Calculated properties

Crystal, Space group, Case, Functional, Remark, ΔE vs. P3m1 order [meV atom⁻¹]
Mo2SSe3, "P-3m1, no. 164", P-3m1 order with 20% unlike pairs, GFN1-xTB (tight binding), doubtful: it relaxed to a cell whose proportions differ from the given one's by over 8%, 1.738
ScTiN2, "R-3m, no. 166", -, AM05, doubtful: it includes the strain energy of another functional's geometry, -4.112
Hf5S6Se4, "P-3m1, no. 164", P-3m1 order with 10% unlike pairs, optB88-vdW, doubtful: it includes the strain energy of another functional's geometry, 1.988
Ga5Al3N8, "Cm, no. 8", Cm order with 50% unlike pairs, PET-MAD-S 1.6 (machine-learned potential), -, -1.203
Zr2SSe3, "P-3m1, no. 164", P-3m1 order with 12% unlike pairs, vdW-DF-cx, doubtful: it includes the strain energy of another functional's geometry, -0.368
YScInN3, P-3m1, P-3m1 order with 0% unlike pairs, PBEsol, -, 2.329
W2SSe3, "P-3m1, no. 164", P-3m1 order with 5% unlike pairs, PBE0, doubtful: it includes the strain energy of another functional's geometry, 0.509
HfNb2Mo3N6, "P-6m2, no. 187", P-6m2 order with 33% unlike pairs, PET-OMAD-S (machine-learned potential), -, 9.600
Sn3S2Se4, "P-3m1, no. 164", P-3m1 order with 33% unlike pairs, r²SCAN+D3(BJ), -, 0.271
Sn2SSe3, P-3m1, P-3m1 order with 12% unlike pairs, PBE+rVV10L, doubtful: it includes the strain energy of another functional's geometry, 0.098
Zn2SeTe, "Pmn2_1, no. 31", Pm order with 50% unlike pairs, PBEsol, -, -7.431
Ge2InSbTe5, P-3m1, P-3m1 order with 0% unlike pairs, SevenNet-0 (machine-learned potential), doubtful: it includes the strain energy of another functional's geometry, 1.013